Simulation summary

Q: What does Meep, on r2SCAN give for cubic RuTe2 (gap: own, wavelength: 365, period: 100, width: 30, height: 150)?
A: The wire-grid polarizer extinction ratio at 365 nm is 52.8 dB and the wire-grid polarizer transmittance at 365 nm is 57 %.

Q: What does Meep, on r2SCAN give for CoRu3Ga4 (Im-3m)?
A: The wire-grid polarizer extinction ratio at 365 nm is 24.7 dB and the wire-grid polarizer transmittance at 365 nm is 65 %.

Q: What does Meep, on r2SCAN give for tetragonal TaW2N (P4/nmm, tetragonal)?
A: The wire-grid polarizer extinction ratio at 365 nm is 34.8 dB and the wire-grid polarizer transmittance at 365 nm is 64 %.

Q: What does an index that was given by hand give for rhombohedral ScHfIrPtSb2 (R3m, rhombohedral) (gap: HSE06, wavelength: 365, period: 100, width: 30, height: 150) (remark: with an index that was given by hand)?
A: The wire-grid polarizer extinction ratio at 365 nm is 67.4 dB, the wire-grid polarizer transmittance at 365 nm is 58 %, the film RI at 365 nm is 4.01 and the thin-film extinction coefficient (k) at λ = 365 nm is 2.42.

Task: estimate the Meep, on r2SCAN result for orthorhombic HfAsTe (Immm, orthorhombic).
Answer: wire-grid polarizer extinction ratio at 365 nm 36.5 dB and wire-grid polarizer transmittance at 365 nm 63 %

Task: estimate the Meep, on r2SCAN result for monoclinic Mo4Al3Ge5 (Pm, monoclinic).
Answer: wire-grid polarizer extinction ratio at 365 nm 50.2 dB and wire-grid polarizer transmittance at 365 nm 59 %

Q: What does Meep, on r2SCAN give for tetragonal Ti5Re8Cu (P4/mmm, tetragonal)?
A: The wire-grid polarizer extinction ratio at 365 nm is 46.7 dB and the wire-grid polarizer transmittance at 365 nm is 60 %.

Q: What does Meep, on r2SCAN give for tetragonal Nb2B (P42/mnm, tetragonal)?
A: The wire-grid polarizer extinction ratio at 365 nm is 38.9 dB and the wire-grid polarizer transmittance at 365 nm is 63 %.

Task: estimate the Meep, on r2SCAN result for monoclinic InSn3Sb (Cc, monoclinic).
Answer: wire-grid polarizer extinction ratio at 365 nm 40.3 dB and wire-grid polarizer transmittance at 365 nm 63 %

Q: What does Meep, on r2SCAN+D4 give for NbGaSi (Cmcm)?
A: The wire-grid polarizer extinction ratio at 365 nm is 50.1 dB and the wire-grid polarizer transmittance at 365 nm is 59 %.

Q: What does Meep, on r2SCAN with the gap of G₀W₀@r2SCAN give for cubic ScAuSi (F-43m, cubic) (gap: G0W0, wavelength: 365, period: 100, width: 30, height: 150)?
A: The wire-grid polarizer extinction ratio at 365 nm is 37.6 dB and the wire-grid polarizer transmittance at 365 nm is 64 %.

Q: What does Meep, on r2SCAN with the gap of HSE06 give for orthorhombic Bi2SeS2 (Pnma, orthorhombic)?
A: The wire-grid polarizer extinction ratio at 365 nm is 50.8 dB and the wire-grid polarizer transmittance at 365 nm is 55 %.

Q: What does Meep, on r2SCAN give for WAlSi (P3112)?
A: The wire-grid polarizer extinction ratio at 365 nm is 36.2 dB and the wire-grid polarizer transmittance at 365 nm is 61 %.

Task: estimate the Meep, on r2SCAN+U result for tetragonal Nb2MoO3 (P4/mmm, tetragonal).
Answer: wire-grid polarizer extinction ratio at 365 nm 21.2 dB and wire-grid polarizer transmittance at 365 nm 65 %

Q: What does an index that was given by hand give for monoclinic RuAsSe (P21/c, monoclinic) (gap: HSE06, wavelength: 365, period: 100, width: 30, height: 150) (remark: with an index that was given by hand)?
A: The wire-grid polarizer extinction ratio at 365 nm is 61.6 dB, the wire-grid polarizer transmittance at 365 nm is 57 %, the film RI at 365 nm is 4.06 and the thin-film extinction coefficient (k) at λ = 365 nm is 2.55.

Task: estimate the Meep, on r2SCAN result for cubic Ti3Re2FeO (Fd-3m, cubic).
Answer: wire-grid polarizer extinction ratio at 365 nm 37.1 dB and wire-grid polarizer transmittance at 365 nm 67 %

Q: What does Meep, on r2SCAN give for InGa3Bi3As (R3m)?
A: The wire-grid polarizer extinction ratio at 365 nm is 50.3 dB and the wire-grid polarizer transmittance at 365 nm is 60 %.

Q: What does Meep, on r2SCAN+U give for orthorhombic CuPtO2 (Pmmm, orthorhombic)?
A: The wire-grid polarizer extinction ratio at 365 nm is 4.8 dB and the wire-grid polarizer transmittance at 365 nm is 80 %.

Task: estimate the Meep, on PBEsol result for hexagonal W2ReC3 (P-62c, hexagonal) (gap: HSE06, wavelength: 365, period: 100, width: 30, height: 150).
Answer: wire-grid polarizer extinction ratio at 365 nm 54.8 dB and wire-grid polarizer transmittance at 365 nm 59 %

Task: estimate the Meep, on r2SCAN with the gap of HSE06 result for monoclinic Ti3TaFe2NiIrAs4 (P2, monoclinic).
Answer: wire-grid polarizer extinction ratio at 365 nm 49.4 dB and wire-grid polarizer transmittance at 365 nm 59 %

Q: What does Meep, on r2SCAN give for tetragonal W2B (I4/mcm, tetragonal)?
A: The wire-grid polarizer extinction ratio at 365 nm is 40.3 dB and the wire-grid polarizer transmittance at 365 nm is 63 %.

Q: What does Meep, on r2SCAN give for orthorhombic Mg4SiAs (Cmmm, orthorhombic)?
A: The wire-grid polarizer extinction ratio at 365 nm is 34.8 dB and the wire-grid polarizer transmittance at 365 nm is 64 %.

Q: What does Meep, on r2SCAN with the gap of HSE06 give for antiperovskite Ca3SnO (Pm-3m)?
A: The wire-grid polarizer extinction ratio at 365 nm is 26.7 dB and the wire-grid polarizer transmittance at 365 nm is 66 %.

Task: estimate the Meep, on r2SCAN result for β-PbO2 (P42/mnm, tetragonal).
Answer: wire-grid polarizer extinction ratio at 365 nm 6.8 dB and wire-grid polarizer transmittance at 365 nm 81 %